DFT results

| Formula | Space group | Case | Functional | Result |
|---|---|---|---|---|
| TaNbCN | Cm | -1.2% uniaxial strain along [100] | PBE | electronic density of states near the Fermi level (within about 0.2 eV) 0.518 states/eV per atom; Fermi-surface average of vF 3.382 10⁵ m/s; energy relative to the unstrained structure 2.239 meV atom⁻¹; uniaxial stress σ (positive in tension) -5.256 GPa |
| B2 CoSi | - | - | PBE | electronic density of states near the Fermi level (within about 0.2 eV) 0.830 states/eV per atom; Fermi-surface average of vF 2.490 10⁵ m/s; spin polarization near the Fermi level -57.83 %; largest local spin magnetic moment μ_spin 0.603 Bohr magnetons; E − E(P213) 203.1 meV atom⁻¹ |
| AlBNAs | P3m1 | - | LDA | electronic density of states near the Fermi level (within about 0.2 eV) 0.147 states/eV per atom |
| Sr2NbZrO6 | P4/mmm | - | AM05 | electronic density of states near the Fermi level (within about 0.2 eV) 0.210 states/eV per atom |
| Mo5As4 | I4/m | - | AM05 | electronic density of states near the Fermi level (within about 0.2 eV) 0.454 states/eV per atom |
| AgInB2C2 | P-3m1 | - | PBEsol | electronic density of states near the Fermi level (within about 0.2 eV) 0.186 states/eV per atom |
| Zr4MgGeC2 | P-6m2 | - | PBEsol | electronic density of states near the Fermi level (within about 0.2 eV) 0.583 states/eV per atom |
| Pb2GeSi5 | Cm | -3% uniaxial strain along [010] | PBE | electronic density of states near the Fermi level (within about 0.2 eV) 0.094 states/eV per atom |